DFT results

## o-hafnium oxide (Pca21, #29), yttrium–zirconium defect pair (Y_Hf–Zr_Hf), charge 0, spin 1/2, about C1 symmetry, nucleus: Hf with 7 O at 2.03 to 2.25 Å, 2.25 Å from the atom with the most spin
DD-PBE0 on HSE06 geometries results
remark: the electron may be partly the host's own; the isotropic part lacks core polarization
A_iso(¹⁷⁷Hf): -8.84 MHz
¹⁷⁷Hf anisotropic hyperfine parameter b (A∥ = a + 2b): 0.32 MHz